Simulation summary

diamond cubic Si, (Au_{Si}–Ge_{Si}) defect complex, charge +1, spin 1, about Cs symmetry, nucleus: Si with 4 Si at 2.35 to 2.36 Å, 5.87 Å from the atom with the most spin by HSE06 hybrid DFT (remark: the ground state is unsure) → Voronoi spin population of the atom 0.025 electrons, s-orbital spin population in the atom's PAW sphere 0.002 electrons, p-projected spin magnetization within the atom's PAW sphere 0.011 electrons, d contribution to the site's PAW-sphere spin magnetisation 0.001 electrons
monoclinic HfO2 (space group P21/c), Cd on Hf's site, charge -1, spin 1/2, about C1 symmetry, nucleus: Cd with 7 O at 2.15 to 2.46 Å, part of the defect, 2.46 Å from the atom with the most spin by DD-PBE0 on HSE06 geometries (remark: this charge is never the stable one) → Voronoi spin population of the atom 0.022 electrons
hafnon (HfO₄Si), (B_{Si}–Ti_{Hf}) defect complex, charge 0, spin 1/2, about Cs symmetry, nucleus: Si with 4 O at 1.62 to 1.64 Å, 3.14 Å from the atom with the most spin by r2SCAN on HSE06 geometries (remark: a lower, rearranged state exists) → Voronoi spin population of the atom -0.001 electrons
HfO₄Zr (space group No. 7), (F_{O}–Y_{Zr}) defect complex, polar orthorhombic phase, Hf and Zr in alternate (001) planes, charge +1, spin 1/2, on the O site with 1 Hf and 2 Zr at a mean 2.11 Å, about C1 symmetry, nucleus: Hf with 7 O at 2.04 to 2.22 Å, 2.17 Å from the atom with the most spin by r2SCAN on HSE06 geometries (remark: a lower, rearranged state exists) → Voronoi spin population of the atom -0.016 electrons
zinc-blende InP, As_{In} center, charge +1, spin 1/2, about Td symmetry, nucleus: P with 1 As at 2.47 Å and 3 In at 2.60 Å, with the most spin, mean of 4 alike by r2SCAN on HSE06 geometries → Voronoi spin population of the atom 0.177 electrons
zinc-blende GeSi, Au_{Si} center, an ordered alloy, charge +1, spin 1, about C1 symmetry, nucleus: Si with 4 Ge at 2.38 to 2.42 Å, 3.98 Å from the atom with the most spin by HSE06 hybrid DFT (remark: the ground state is unsure) → Voronoi spin population of the atom 0.026 electrons, s-orbital spin population in the atom's PAW sphere 0.001 electrons, p-projected spin magnetization within the atom's PAW sphere 0.010 electrons, d contribution to the site's PAW-sphere spin magnetisation 0.001 electrons
4H-CSi (space group No. 186), (Mg_{Si}–P_{C}) defect complex, 4H polytype, charge +2, spin 3/2, on the quasi-cubic site of C and the quasi-cubic site of Si, about C3v symmetry, nucleus: Si with 4 C at 1.85 to 1.93 Å, 1.89 Å from the atom with the most spin, mean of 3 alike by HSE06 hybrid DFT → Voronoi spin population of the atom 0.013 electrons, s-orbital spin population in the atom's PAW sphere -0.003 electrons, p-projected spin magnetization within the atom's PAW sphere -0.001 electrons, d contribution to the site's PAW-sphere spin magnetisation 0.011 electrons
monoclinic O₂Zr, (F_{O}–Hf_{Zr}) defect complex, charge 0, spin 1/2, on the O site with 3 Zr at a mean 2.09 Å, about C1 symmetry, nucleus: Zr with 7 O at 2.04 to 2.28 Å, 3.37 Å from the atom with the most spin by r2SCAN on HSE06 geometries → Voronoi spin population of the atom 0.050 electrons
hexagonal La₂O₃ (space group No. 164), Sc_{La} center, charge +1, spin 1/2, about Cs symmetry, nucleus: La with 7 O at 2.33 to 2.77 Å, 2.77 Å from the atom with the most spin, mean of 2 alike by PBEsol on HSE06 geometries → Voronoi spin population of the atom -0.005 electrons
cubic O₃Y₂, (N_{O}–Hᵢ) defect complex, charge +1, spin 1/2, about C1 symmetry, nucleus: Y with 5 O at 2.19 to 2.29 Å, 1 H at 2.43 Å and 1 N at 2.44 Å, 2.44 Å from the atom with the most spin by DD-PBE0 on HSE06 geometries (remark: this charge is never the stable one) → Voronoi spin population of the atom 0.028 electrons
wurtzite AlN (space group P63mc), Ti on Al's site next to interstitial H, charge -1, spin 1/2, about Cs symmetry, nucleus: Al with 4 N at 1.83 to 1.91 Å, 3.17 Å from the atom with the most spin, mean of 2 alike by PBEsol on HSE06 geometries → Voronoi spin population of the atom 0.008 electrons
diamond-cubic Ge (space group Fd-3m), Mo on Ge's site, at the measured lattice, charge 0, spin 1, about Td symmetry, nucleus: Ge with 3 Ge at 2.45 Å and 1 Mo at 2.49 Å, 2.49 Å from the atom with the most spin, mean of 4 alike by PBEsol on HSE06 geometries → Voronoi spin population of the atom 0.011 electrons
cubic In₂O₃, Hg_{In} center, charge 0, spin 1/2, on the In site with 6 O at a mean 2.19 Å, about C2 symmetry, nucleus: Hg with 4 O at 2.13 to 2.25 Å, part of the defect, 2.13 Å from the atom with the most spin by HSE06 hybrid DFT → Voronoi spin population of the atom 0.209 electrons, s-orbital spin population in the atom's PAW sphere -0.036 electrons, p-projected spin magnetization within the atom's PAW sphere -0.021 electrons, d contribution to the site's PAW-sphere spin magnetisation 0.252 electrons
α-Al₂O₃ (space group No. 167), (F_{O}–F_{O}) defect complex, charge -1, spin 1/2, about C1 symmetry, nucleus: F with 2 Al at 1.89 to 1.93 Å and 1 F at 2.06 Å, part of the defect, 1.89 Å from the atom with the most spin by r2SCAN on HSE06 geometries (remark: this charge is never the stable one) → Voronoi spin population of the atom 0.050 electrons
zinc-blende GaP (space group No. 216), (N_{P}–O_{P}) defect complex, charge 0, spin 1/2, about Cs symmetry, nucleus: Ga with 1 N at 2.02 Å and 3 P at 2.38 to 2.40 Å, 3.35 Å from the atom with the most spin by r2SCAN on HSE06 geometries → Voronoi spin population of the atom 0.016 electrons
beta-Si3N4 (space group P63/m), interstitial Ag, charge 0, spin 1/2, about C3h symmetry, nucleus: Si with 4 N at 1.72 to 1.77 Å, 2.71 Å from the atom with the most spin, mean of 3 alike by r2SCAN on HSE06 geometries → Voronoi spin population of the atom 0.016 electrons